compound; space group; theory; cell volume per atom [Å^3/atom]
MgRuIrSn; F-43m; DFT (r2SCAN); 15.6